The band of the Hf-O stretch of O bonded to Hf and Si (one mode per cell) at the reacting site after the step O-H* + SiMe3Cl → O-SiMe3* + HCl on hydroxylated monoclinic HfO2(-111), with 2.3 terminal OH and 2.3 bridging OH per nm² (1.3 nm² cell) was studied in r²SCAN+rVV10 (remark: the product may have lower forms), where its average bond length for the stretching mode equals 2.005 Å and its bond-parallel Cartesian force constant k∥ between the two bonded atoms equals 12.3 eV/Å².

The band of the O-H stretch of OH bonded to Si (one mode per cell) at the reacting site after the step O-H* + RuCpEt(CO)2 → O-Ru(C5H5)(CO)2* + C2H6 on α-cristobalite SiO2(101) with 4.9 single silanols per nm² (1.6 nm² cell) was studied in rev-vdW-DF2 (remark: the product may have lower forms), where its average bond length for the stretching mode equals 0.975 Å.

The band of the Si-Cl stretch of Cl bonded to Si (one mode per cell) at the reacting site before the step Cl* + H* → HCl(g) (with both atoms from the first of two neighbouring top atoms that aren't dimerised (SiH-Cl and GeH-H); each site atom also has an outer H) on Si(001)-(2×1) surface terminated with hydrogen except at the reaction site (2.4 nm² cell) was studied in DFT-PBEsol, where its average bond length for the stretching mode equals 2.079 Å.

Within DFT-PBEsol, the band of the O-H stretch of hydrogen-bonded OH bonded to Ga and In (one mode per cell) at the reacting site before the step O-SiH2(NHtBu)* + H2O → O-SiH2(OH)* + tBuNH2 (earlier: SiH2(NHtBu)2 binds at O-H and loses NHtBu as tBuNH2) on amorphous InGaZnO4 with 6.9 OH per nm² (1.2 nm² cell) (remark: one small patch, and a learned potential made the glass) is found to have an average bond length for the stretching mode of 1.025 Å.